[r²SCAN] NbTa2Ti5 [Fmm2]: volume-normalised absorption cross-section of a small spherical particle in water over 400–700 nm = 13 μm²/μm³, volume-normalised absorption cross-section of a small spherical particle in water over 700–1350 nm = 4.9 μm²/μm³
[r²SCAN] WNi2Pt [Pnma]: volume-normalised absorption cross-section of a small spherical particle in water over 400–700 nm = 7.3 μm²/μm³, volume-normalised absorption cross-section of a small spherical particle in water over 700–1350 nm = 2.9 μm²/μm³
[r²SCAN] GaPdYb [Pnma]: volume-normalised absorption cross-section of a small spherical particle in water over 400–700 nm = 24 μm²/μm³, volume-normalised absorption cross-section of a small spherical particle in water over 700–1350 nm = 4.7 μm²/μm³
[r²SCAN] Zn3NiCa4 [Pmm2]: volume-normalised absorption cross-section of a small spherical particle in water over 400–700 nm = 32 μm²/μm³, volume-normalised absorption cross-section of a small spherical particle in water over 700–1350 nm = 5.4 μm²/μm³
[r²SCAN] Ir4Zr7La3 [C2/m]: volume-normalised absorption cross-section of a small spherical particle in water over 400–700 nm = 15 μm²/μm³, volume-normalised absorption cross-section of a small spherical particle in water over 700–1350 nm = 4.9 μm²/μm³
[r²SCAN+rVV10] Cs3Sn2I9 [P-3m1]: volume-normalised absorption cross-section of a small spherical particle in water over 400–700 nm = 3.7 μm²/μm³, volume-normalised absorption cross-section of a small spherical particle in water over 700–1350 nm = 4.5 μm²/μm³
[r²SCAN] Au4Cu5Pt [P4/mmm]: volume-normalised absorption cross-section of a small spherical particle in water over 400–700 nm = 25 μm²/μm³, volume-normalised absorption cross-section of a small spherical particle in water over 700–1350 nm = 3.2 μm²/μm³
[r²SCAN] NiRhSn2 [Pnnm]: volume-normalised absorption cross-section of a small spherical particle in water over 400–700 nm = 20 μm²/μm³, volume-normalised absorption cross-section of a small spherical particle in water over 700–1350 nm = 5.8 μm²/μm³
[r²SCAN] In2Pd6As [P-62m]: volume-normalised absorption cross-section of a small spherical particle in water over 400–700 nm = 19 μm²/μm³, volume-normalised absorption cross-section of a small spherical particle in water over 700–1350 nm = 6.4 μm²/μm³
[r²SCAN+rVV10] Ca3Bi2Sb [P63/mcm]: volume-normalised absorption cross-section of a small spherical particle in water over 400–700 nm = 17 μm²/μm³, volume-normalised absorption cross-section of a small spherical particle in water over 700–1350 nm = 0.59 μm²/μm³
[r²SCAN] Ca3Rh2Cu [P4/mmm]: volume-normalised absorption cross-section of a small spherical particle in water over 400–700 nm = 34 μm²/μm³, volume-normalised absorption cross-section of a small spherical particle in water over 700–1350 nm = 5.0 μm²/μm³
[r²SCAN] Co2Tb2I [P6_3/mmc]: volume-normalised absorption cross-section of a small spherical particle in water over 400–700 nm = 17 μm²/μm³, volume-normalised absorption cross-section of a small spherical particle in water over 700–1350 nm = 6.7 μm²/μm³
[r²SCAN] RhTe2 [C2/m]: volume-normalised absorption cross-section of a small spherical particle in water over 400–700 nm = 10 μm²/μm³, volume-normalised absorption cross-section of a small spherical particle in water over 700–1350 nm = 3.5 μm²/μm³
[r²SCAN] Ni4YCa [F-43m]: volume-normalised absorption cross-section of a small spherical particle in water over 400–700 nm = 19 μm²/μm³, volume-normalised absorption cross-section of a small spherical particle in water over 700–1350 nm = 4.4 μm²/μm³
[r²SCAN] Au2Pd3Sc2 [C2/m]: volume-normalised absorption cross-section of a small spherical particle in water over 400–700 nm = 13 μm²/μm³, volume-normalised absorption cross-section of a small spherical particle in water over 700–1350 nm = 6.4 μm²/μm³
[r²SCAN] Nb7B6C3 [Cmmm]: volume-normalised absorption cross-section of a small spherical particle in water over 400–700 nm = 10 μm²/μm³, volume-normalised absorption cross-section of a small spherical particle in water over 700–1350 nm = 4.0 μm²/μm³
[r²SCAN] Y2MgSn2 [Immm]: volume-normalised absorption cross-section of a small spherical particle in water over 400–700 nm = 14 μm²/μm³, volume-normalised absorption cross-section of a small spherical particle in water over 700–1350 nm = 5.3 μm²/μm³
[r²SCAN+rVV10] Bi2Pt2Sr [P2_1/m]: volume-normalised absorption cross-section of a small spherical particle in water over 400–700 nm = 20 μm²/μm³, volume-normalised absorption cross-section of a small spherical particle in water over 700–1350 nm = 6.8 μm²/μm³
[r²SCAN] ZnAu5Cu4 [P4/mmm]: volume-normalised absorption cross-section of a small spherical particle in water over 400–700 nm = 29 μm²/μm³, volume-normalised absorption cross-section of a small spherical particle in water over 700–1350 nm = 0.90 μm²/μm³
[r²SCAN] La4PdZn3 [P4/mmm]: volume-normalised absorption cross-section of a small spherical particle in water over 400–700 nm = 21 μm²/μm³, volume-normalised absorption cross-section of a small spherical particle in water over 700–1350 nm = 5.6 μm²/μm³
[r²SCAN] AlV4C2As [P-6m2]: volume-normalised absorption cross-section of a small spherical particle in water over 400–700 nm = 13 μm²/μm³, volume-normalised absorption cross-section of a small spherical particle in water over 700–1350 nm = 4.4 μm²/μm³
[r²SCAN+rVV10] Sn3SeS3 [Cmcm]: volume-normalised absorption cross-section of a small spherical particle in water over 400–700 nm = 9.9 μm²/μm³, volume-normalised absorption cross-section of a small spherical particle in water over 700–1350 nm = 9.3 μm²/μm³
[r²SCAN] Sn4Ga3PdBa2 [P-4m2]: volume-normalised absorption cross-section of a small spherical particle in water over 400–700 nm = 15 μm²/μm³, volume-normalised absorption cross-section of a small spherical particle in water over 700–1350 nm = 5.2 μm²/μm³
[r²SCAN] WNb2Ta5 [Pbam]: volume-normalised absorption cross-section of a small spherical particle in water over 400–700 nm = 13 μm²/μm³, volume-normalised absorption cross-section of a small spherical particle in water over 700–1350 nm = 3.6 μm²/μm³